low-cristobalite SiO2(101) (single-silanol coverage: 4.9 nm⁻²), band of the O-C stretch of CH3 bonded to O (one mode per cell) at the reacting site after the step O-H* + Hf(MeCp)2Me(OMe) → O-Hf(MeCp)Me(OMe)* + MeCpH, cell area 1.6 nm² by r²SCAN+rVV10 (remark: such values missed their lab check in r2SCAN+rVV10; the product may have lower forms) => harmonic normal-mode frequency 1135 cm-1, harmonic wavenumber ν̃ of the deuterated analogue (D instead of H) 1135 cm-1
OH-terminated amorphous InGaZnO4 (6.9 OH nm⁻²), band of the bend of OH bonded to Ga and In (the 3rd highest in wavenumber of 3 such; one mode per cell) at the reacting site after the step O-H* + O-SiH2(NEt2)* → (O)2SiH2* + HNEt2 (earlier: SiH2(NEt2)2 binds at O-H and loses NEt2 as HNEt2), cell area 1.2 nm² by r²SCAN+rVV10 (remark: such values missed their lab check in r2SCAN+rVV10; one small patch, and a learned potential made the glass; the product may have lower forms) => harmonic normal-mode frequency 817 cm-1, harmonic wavenumber ν̃ of the deuterated analogue (D instead of H) 598 cm-1
β-Si3N4(0001) with 6.0 NH2/nm² and 6.0 NH/nm², band of the wag of NH2 bonded to Hf and Si (one mode per cell) at the reacting site before the step N-Hf(NH2)(NEtMe)2* + NH3 → N-Hf(NH2)2(NEtMe)* + HNEtMe (earlier: Hf(NEtMe)4 binds at N-H and loses NEtMe as HNEtMe, then NH3 replaces the grafted group's NEtMe with NH2, releasing HNEtMe), cell area 1.5 nm² by rev-vdW-DF2 (remark: such values missed their lab check in r2SCAN+rVV10) => harmonic normal-mode frequency 808 cm-1